Calculated properties

clean TiN(100) surface, methoxo(methyl)bis(methylcyclopentadienyl)hafnium adsorbed, lateral cell area: 1.16 nm² by r²SCAN+rVV10 -> shortest distance from the molecule's O to the surface's Ti 2.40 Å, maximum Hf-O bond elongation upon adsorption 6 %, sum of the Bader net atomic charges over the adsorbed molecule -0.16 e
non-crystalline TiO2 with 4.1 surface OH groups per square nanometer, tricarbonyl(trimethylenemethane)ruthenium adsorbed on a full inhibitor layer of acetylacetone (enol) (bound by Hacac + OH* → C5H7O2* + H2O; 2.0 per nm²), less one molecule per cell,, lateral cell area: 1.46 nm² by r²SCAN+rVV10 (remark: one patch of a glass that a learned potential made) -> shortest distance from the molecule's O to the surface's Ti 3.26 Å, elevation of the precursor's Ru above the highest non-hydrogen atom of the undisturbed layer -0.9 Å, sum of the Bader net atomic charges over the adsorbed molecule -0.01 e